DFT results

SiC in P3m1 / PW91 (remark: doubtful: it includes the strain energy of another functional's geometry) / heat of formation -0.3 eV per atom; vs lab value: SiC (phase not stated): formation enthalpy = -67 kJ/mol (298 K)
trigonal ordered TiW0.5Mo0.5S4 in P3m1 / PBE+D3(BJ) / heat of formation -1.1 eV per atom
orthorhombic Eu2IrZn2Al9 in Cmcm / PBE+U / heat of formation -0.3 eV per atom
Sn2Si4C3Ge3 in P3m1 / r²SCAN+rVV10 (remark: doubtful: it includes the strain energy of another functional's geometry) / heat of formation 0.4 eV per atom
gallium monoarsenide / optB88-vdW / heat of formation -0.4 eV per atom; vs lab value: formation enthalpy = -72 kJ/mol (cubic)
TiNiSi4 in P4/mmm / r2SCAN (remark: doubtful: it includes the strain energy of another functional's geometry) / heat of formation -0.4 eV per atom
trigonal WReS3Te in P3m1 / PBE+D3(BJ) / heat of formation -0.4 eV per atom
rhombohedral TaCu in R-3m / PBE / heat of formation 0.3 eV per atom
tetragonal Hf4VC5 in I4/mmm / MACE-MPA-0 (machine-learned potential) / heat of formation -0.8 eV per atom
CdHgZnS3 in Imm2 / AM05 (remark: doubtful: it includes the strain energy of another functional's geometry) / heat of formation -0.5 eV per atom
monoclinic SnCdO2 in P21/m / LDA / heat of formation -1.3 eV per atom
tetragonal Pb2NbSnO6 in I4/m / r2SCAN / heat of formation -1.9 eV per atom